Simulation summary

Crystal, System, Theory, Remark, Result
"Hf0.5Zr0.5O2:(Sr,W) in the polar Pca2₁ phase, on 6.25% and 6.25% of cation sites respectively", "cell and ions relaxed to zero stress, single Hf14Zr14Sr2W2O64 SQS cell, single-domain state, 1 along the long axis, 3 along P measured from the fluorite phase", GGA-PBEsol, not checked against measurements, "piezoelectric charge coefficient (d33) -2.7 pm/V; piezoelectric charge coefficient (d31) -4.6 pm/V; piezoelectric charge coefficient (d32) -2.0 pm/V; piezoelectric charge coefficient (d15) -3.5 pm/V; piezoelectric charge coefficient (d24) 9.6 pm/V; thin-film piezoelectric coefficient d33,f along c, substrate-clamped -4.83 pm/V"
polar orthorhombic (Pca21) Hf0.25Zr0.75O2 with Ti on 6.25% of the cation sites, "stress-free, one quasi-random Zr23Hf7Ti2O64 cell, single domain, axis 1 the long one and 3 along the polarization as counted from fluorite", GGA-PBEsol, not checked against measurements, "piezoelectric charge coefficient (d33) -2.6 pm/V; piezoelectric charge coefficient (d31) -5.3 pm/V; piezoelectric charge coefficient (d32) -3.1 pm/V; piezoelectric charge coefficient (d15) -5.7 pm/V; piezoelectric charge coefficient (d24) 9.1 pm/V; thin-film piezoelectric coefficient d33,f along c, substrate-clamped -5.00 pm/V"
"ZrO2:(Ba,Nb) in the polar Pca2₁ phase, on 6.25% and 12.5% of cation sites respectively", "cell and ions relaxed to zero stress, single Zr26Nb4Ba2O64 SQS cell, single-domain state, 1 along the long axis, 3 along P measured from the fluorite phase", DFT-LDA, not checked against measurements, "piezoelectric charge coefficient (d33) -2.6 pm/V; piezoelectric charge coefficient (d31) -2.1 pm/V; piezoelectric charge coefficient (d32) -4.8 pm/V; piezoelectric charge coefficient (d15) -2.8 pm/V; piezoelectric charge coefficient (d24) 8.6 pm/V; thin-film piezoelectric coefficient d33,f along c, substrate-clamped -5.05 pm/V"
polar orthorhombic (Pca21) HfO2 with Ba on 3.12% of the cation sites and Mo on 3.12% of the cation sites, "stress-free, one quasi-random Hf30BaMoO64 cell, single domain, axis 1 the long one and 3 along the polarization as counted from fluorite", GGA-PBEsol, "not checked against measurements; uncertain, as one strain is very soft; functionals disagree widely", piezoelectric charge coefficient (d33) -2.4 pm/V
cation-deficient wurtzite ZnO with 2.08% of cation sites vacant to compensate Y on 4.17% of cation sites, "zero stress, one Zn45Y2O48 special quasirandom structure (SQS), single-domain", GGA-PBEsol, the same calculation in r2SCAN+rVV10 missed its lab check, "piezoelectric charge coefficient (d33) 12.5 pm/V; piezoelectric charge coefficient (d31) -5.9 pm/V; piezoelectric charge coefficient (d15) -12.6 pm/V; thin-film piezoelectric coefficient d33,f along c, substrate-clamped 6.67 pm/V"
cation-deficient wurtzite Zn0.67Mg0.33O with 2.08% of cation sites vacant to compensate La on 4.17% of cation sites, "zero stress, one Zn29Mg16La2O48 special quasirandom structure (SQS), single-domain", r²SCAN+rVV10, this method missed its lab check, "piezoelectric charge coefficient (d33) 18.8 pm/V; piezoelectric charge coefficient (d31) -7.9 pm/V; piezoelectric charge coefficient (d15) -11.0 pm/V; thin-film piezoelectric coefficient d33,f along c, substrate-clamped 9.90 pm/V"
Ga-substituted polar orthorhombic Hf0.25Zr0.75O2 with Ga on 6.25% of cation sites and 1.56% of the O sites vacant to compensate it, "cell and ions relaxed to zero stress, single Zr23Hf7Ga2O63 SQS cell, single-domain state, 1 along the long axis, 3 along P measured from the fluorite phase", DFT-LDA, not checked against measurements, "piezoelectric charge coefficient (d33) -2.3 pm/V; piezoelectric charge coefficient (d31) 0.6 pm/V; piezoelectric charge coefficient (d32) -3.4 pm/V; piezoelectric charge coefficient (d15) -1.4 pm/V; piezoelectric charge coefficient (d24) 15.4 pm/V; thin-film piezoelectric coefficient d33,f along c, substrate-clamped -3.38 pm/V"
wurtzite-type GaN with beryllium substituted on 4.17% and zirconium on 4.17% of the cation sites, "zero stress, one Ga44Be2Zr2N48 special quasirandom structure (SQS), single-domain", r²SCAN+rVV10, this method missed its lab check, "piezoelectric charge coefficient (d33) 3.2 pm/V; piezoelectric charge coefficient (d31) -1.6 pm/V; piezoelectric charge coefficient (d15) -3.2 pm/V; thin-film piezoelectric coefficient d33,f along c, substrate-clamped 2.30 pm/V"
"Hf0.5Zr0.5O2:(Ba,W) in the polar Pca2₁ phase, on 3.12% and 3.12% of cation sites respectively", "cell and ions relaxed to zero stress, single Hf15Zr15BaWO64 SQS cell, single-domain state, 1 along the long axis, 3 along P measured from the fluorite phase", GGA-PBEsol, not checked against measurements, "piezoelectric charge coefficient (d33) -2.8 pm/V; piezoelectric charge coefficient (d31) -6.0 pm/V; piezoelectric charge coefficient (d32) -1.5 pm/V; piezoelectric charge coefficient (d15) -4.0 pm/V; piezoelectric charge coefficient (d24) 9.7 pm/V; thin-film piezoelectric coefficient d33,f along c, substrate-clamped -5.06 pm/V"
"Hf0.5Zr0.5O2:(Zn,W) in the polar Pca2₁ phase, on 3.12% and 3.12% of cation sites respectively", "cell and ions relaxed to zero stress, single Hf15Zr15ZnWO64 SQS cell, single-domain state, 1 along the long axis, 3 along P measured from the fluorite phase", GGA-PBEsol, not checked against measurements, "piezoelectric charge coefficient (d33) -2.2 pm/V; piezoelectric charge coefficient (d31) -4.3 pm/V; piezoelectric charge coefficient (d32) -2.2 pm/V; piezoelectric charge coefficient (d15) -3.6 pm/V; piezoelectric charge coefficient (d24) 8.3 pm/V; thin-film piezoelectric coefficient d33,f along c, substrate-clamped -4.22 pm/V"
wurtzite-type GaN with strontium substituted on 8.33% and zirconium on 8.33% of the cation sites, "zero stress, one Ga40Sr4Zr4N48 special quasirandom structure (SQS), single-domain", GGA-PBEsol, the same calculation in r2SCAN+rVV10 missed its lab check, "piezoelectric charge coefficient (d33) 5.0 pm/V; piezoelectric charge coefficient (d31) -2.4 pm/V; piezoelectric charge coefficient (d15) -4.5 pm/V; thin-film piezoelectric coefficient d33,f along c, substrate-clamped 3.30 pm/V"
"Hf0.5Zr0.5O2:(Sr,Nb) in the polar Pca2₁ phase, on 6.25% and 12.5% of cation sites respectively", "cell and ions relaxed to zero stress, single Hf13Zr13Nb4Sr2O64 SQS cell, single-domain state, 1 along the long axis, 3 along P measured from the fluorite phase", GGA-PBEsol, not checked against measurements, "piezoelectric charge coefficient (d33) -0.6 pm/V; piezoelectric charge coefficient (d31) -4.6 pm/V; piezoelectric charge coefficient (d32) -4.0 pm/V; piezoelectric charge coefficient (d15) -2.1 pm/V; piezoelectric charge coefficient (d24) 14.6 pm/V; thin-film piezoelectric coefficient d33,f along c, substrate-clamped -3.23 pm/V"
polar orthorhombic (Pca21) Hf0.5Zr0.5O2 with Al on 6.25% of the cation sites and H on 3.12% of the anion sites, "stress-free, one quasi-random Hf15Zr15Al2O62H2 cell, single domain, axis 1 the long one and 3 along the polarization as counted from fluorite", r²SCAN+rVV10, not checked against measurements, "piezoelectric charge coefficient (d33) -2.4 pm/V; piezoelectric charge coefficient (d31) -3.0 pm/V; piezoelectric charge coefficient (d32) -2.1 pm/V; piezoelectric charge coefficient (d15) -3.5 pm/V; piezoelectric charge coefficient (d24) 8.7 pm/V; thin-film piezoelectric coefficient d33,f along c, substrate-clamped -3.96 pm/V"
polar orthorhombic (Pca21) HfO2 with Pr on 18.8% of the cation sites and compensating vacancies on 4.69% of the O sites, "stress-free, one quasi-random Hf26Pr6O61 cell, single domain, axis 1 the long one and 3 along the polarization as counted from fluorite", GGA-PBEsol, not checked against measurements; the polar phase is strongly distorted, "piezoelectric charge coefficient (d33) -1.6 pm/V; piezoelectric charge coefficient (d31) -2.0 pm/V; piezoelectric charge coefficient (d32) -0.3 pm/V; piezoelectric charge coefficient (d15) 1.5 pm/V; piezoelectric charge coefficient (d24) 5.7 pm/V; thin-film piezoelectric coefficient d33,f along c, substrate-clamped -2.35 pm/V"
"Hf0.5Zr0.5O2:(Ca,Ta) in the polar Pca2₁ phase, on 3.12% and 6.25% of cation sites respectively", "cell and ions relaxed to zero stress, single Zr15Hf14Ta2CaO64 SQS cell, single-domain state, 1 along the long axis, 3 along P measured from the fluorite phase", HSE06 hybrid DFT, not checked against measurements, "piezoelectric charge coefficient (d33) -1.5 pm/V; piezoelectric charge coefficient (d31) -4.7 pm/V; piezoelectric charge coefficient (d32) -1.9 pm/V; piezoelectric charge coefficient (d15) -3.6 pm/V; piezoelectric charge coefficient (d24) 6.9 pm/V; thin-film piezoelectric coefficient d33,f along c, substrate-clamped -3.33 pm/V"
polar orthorhombic (Pca21) HfO2 with Ho on 6.25% of the cation sites and compensating vacancies on 1.56% of the O sites, "stress-free, one quasi-random Hf30Ho2O63 cell, single domain, axis 1 the long one and 3 along the polarization as counted from fluorite", GGA-PBEsol, not checked against measurements, "piezoelectric charge coefficient (d33) -2.0 pm/V; piezoelectric charge coefficient (d31) -2.1 pm/V; piezoelectric charge coefficient (d32) -2.0 pm/V; piezoelectric charge coefficient (d15) -2.3 pm/V; piezoelectric charge coefficient (d24) 7.6 pm/V; thin-film piezoelectric coefficient d33,f along c, substrate-clamped -3.38 pm/V"
"N/Cl anion-codoped Pca21 ZrO2, N on 1.56% and Cl on 1.56% of the anion sublattice", "cell and ions relaxed to zero stress, Zr32O62NCl cell, single-domain state, 1 along the long axis, 3 along P measured from the fluorite phase", DFT-LDA, not checked against measurements, "piezoelectric charge coefficient (d33) -3.4 pm/V; piezoelectric charge coefficient (d31) -0.8 pm/V; piezoelectric charge coefficient (d32) -2.9 pm/V; piezoelectric charge coefficient (d15) -2.2 pm/V; piezoelectric charge coefficient (d24) 8.9 pm/V; thin-film piezoelectric coefficient d33,f along c, substrate-clamped -4.73 pm/V"